{"compound": "diamond cubic Si", "system": "Fe-In pair (Feᵢ–In(Si)), charge +1, spin 2, about Cs symmetry, nucleus: Si with 4 Si at 2.34 to 2.40 Å and 1 Fe at 2.84 Å, 2.84 Å from the atom with the most spin, mean of 2 alike", "method": "PBEsol on HSE06 geometries", "remark": "another electronic state than HSE06's; not a gapped ground state in this method; the isotropic part lacks core polarization", "²⁹Si Fermi contact term [MHz]": -4.53, "silicon-29 dipolar hyperfine coupling constant (A∥ − A_iso)/2 [MHz]": -0.50}